- Cl loss from HfCl3* to give HfCl2* and Cl* on the Si-terminated (210) facet of HfSi (axis convention b < c < a): rev-vdW-DF2 transition-state Hf–Cl bond length for the bond being broken 3.42 angstrom, ν‡ (magnitude of the imaginary frequency, fixed slab) 66 cm-1, q_ads(TS), net Bader charge -0.59 e, ZPE correction to the forward barrier -0.01 eV